* As₄GeS₈ [F-43m, no. 216]: rSCAN mean electron mass 0.28 electron masses
* COS [R3m, no. 160], at p = 1.5 GPa: optB88-vdW mean electron mass 1.64 electron masses
* C₈H₈N₂O₂ [C2/c, no. 15], at p = 4.5 GPa: r2SCAN+D3(BJ) mean electron mass 1.40 electron masses
* BaZnO₂ [P3₁21, no. 152], ε_biax = -1.6% in the (10-10) plane: DFT (PBEsol) mean electron mass 0.37 electron masses